Computed values

With HSE06, we obtain for Na on Al's site in wurtzite AlN (P63mc) (charge 0, spin 1, about Cs symmetry, nucleus: N with 3 Al at 1.82 to 1.84 Å and 1 Na at 2.20 Å, 3.55 Å from the atom with the most spin) an isotropic hyperfine parameter A_iso of ¹⁴N of 1.53 MHz, a nitrogen-14 anisotropic hyperfine parameter (A∥ − a)/2 of 1.61 MHz, a ¹⁴N NQCC of -0.35 MHz, a ηQ of 0.31, a spin density integrated over the atom's Voronoi cell of 0.066 electrons and a site-projected net spin of s character (PAW sphere) of 0.002 electrons.